Calculations on the recoil ejection of MoH from the surface of initially bare Mo(110), then modified (added H: 4.8 per nm²) (kick along the outward normal to the group MoH as a whole with ligands that it shared with its neighbours, which has 10 Mo-Mo, 1 Mo-H and 2 H-Mo bonds to the surface and whose Mo lies 1.10 Å below the highest atom, 0.84 nm² cell at 0 K, one trajectory after a recoil of 7.958 eV, the departing fragment being the kicked atoms with any ligands that hung on them, less any that have broken away) with r2SCAN molecular dynamics yield a kinetic energy of the departing fragment along the normal (at 13.99 fs) of 6.82 eV, a kinetic energy of the departing fragment along the normal (at 27.19 fs) of 5.69 eV, a kinetic energy of the departing fragment along the normal (at 44.79 fs) of 4.31 eV, a kinetic energy of the departing fragment along the normal (at 62.39 fs) of 3.17 eV, a kinetic energy of the departing fragment along the normal (at 84.39 fs) of 2.02 eV and a kinetic energy of the departing fragment along the normal (at 110.79 fs) of 1.19 eV.
With r2SCAN molecular dynamics, we obtain for the recoil ejection of Hf from the surface of m-HfO2(-111) (bare, then O exchanged for 2 Cl, 0.8/nm²) (kick along the outward normal to the Hf atom, which has 5 Hf-O and 2 Hf-Cl bonds to the surface and lies 1.77 Å below the highest atom, 1.31 nm² cell at 0 K, one trajectory after a recoil of 25.53 eV, the departing fragment being the kicked atoms with any ligands that hung on them, less any that have broken away) a kinetic energy of the departing fragment along the normal (at 9.94 fs) of 23.72 eV, a kinetic energy of the departing fragment along the normal (at 21 fs) of 19.52 eV, a kinetic energy of the departing fragment along the normal (at 33.33 fs) of 15.19 eV, a kinetic energy of the departing fragment along the normal (at 44.9 fs) of 11.86 eV, a kinetic energy of the departing fragment along the normal (at 61.12 fs) of 7.61 eV and a kinetic energy of the departing fragment along the normal (at 80.46 fs) of 4.02 eV.
With r2SCAN molecular dynamics, we obtain for the recoil ejection of Cl from the surface of initially bare Al(111), then modified (added Cl: 3.6 per nm²) (kick along the outward normal to the Cl atom, which has 1 Cl-Al bond to the surface and is outermost, 0.83 nm² cell at 0 K, one trajectory after a recoil of 4.139 eV, the departing fragment being the kicked atoms with any ligands that hung on them, less any that have broken away) a kinetic energy of the departing fragment along the normal (at 12.92 fs) of 3.26 eV, a kinetic energy of the departing fragment along the normal (at 24.31 fs) of 2.23 eV, a kinetic energy of the departing fragment along the normal (at 41.51 fs) of 1.03 eV, a kinetic energy of the departing fragment along the normal (at 88.75 fs) of 0.19 eV and a kinetic energy of the departing fragment along the normal (at 120.57 fs) of 0.28 eV.
Calculations on the recoil ejection of Zr from the surface of m-ZrO2(-111) (bare, then O exchanged for 2 Cl, 3.0/nm²) (kick along the outward normal to the Zr atom, which has 4 Zr-O and 2 Zr-Cl bonds to the surface and lies 2.35 Å below the highest atom, 1.33 nm² cell at 0 K, one trajectory after a recoil of 20.5 eV, the departing fragment being the kicked atoms with any ligands that hung on them, less any that have broken away) with r2SCAN molecular dynamics (remark: may be off, as the trajectory didn't conserve energy well) yield a kinetic energy of the departing fragment along the normal (at 8.25 fs) of 18.39 eV, a kinetic energy of the departing fragment along the normal (at 17.34 fs) of 14.34 eV, a kinetic energy of the departing fragment along the normal (at 25.81 fs) of 11.44 eV, a kinetic energy of the departing fragment along the normal (at 37.09 fs) of 8.22 eV, a kinetic energy of the departing fragment along the normal (at 51.83 fs) of 4.52 eV and a kinetic energy of the departing fragment along the normal (at 69.99 fs) of 2.02 eV.
Calculations on the recoil ejection of F from the surface of Si(100)-(2×1), with one H on each dimer atom, then modified (added HF: 3.4 per nm²) (kick along the outward normal to the F atom, which has 1 F-Si bond to the surface and is outermost, 1.18 nm² cell at 0 K, one trajectory after a recoil of 5.929 eV, the departing fragment being the kicked atoms with any ligands that hung on them, less any that have broken away) with r2SCAN molecular dynamics (remark: may be off, as the trajectory didn't conserve energy well) yield a kinetic energy of the departing fragment along the normal (at 7.23 fs) of 4.52 eV, a kinetic energy of the departing fragment along the normal (at 15.85 fs) of 2.44 eV, a kinetic energy of the departing fragment along the normal (at 29.35 fs) of 0.49 eV and a kinetic energy of the departing fragment along the normal (at 113.35 fs) of 0.57 eV.